DFT results

wurtzite AlN [P63mc, no. 186], Y–Sc complex (Y_Al–Sc_Al), charge -1, spin 1/2, about C1 symmetry, nucleus: Al with 4 N at 1.85 to 1.90 Å, 3.16 Å from the atom with the most spin | PBEsol on HSE06 geometries (remark: the isotropic part lacks core polarization) | ²⁷Al isotropic hyperfine coupling constant: 32.3 MHz | axial part b of the aluminum-27 hyperfine interaction (A∥ = A_iso + 2b): 0.71 MHz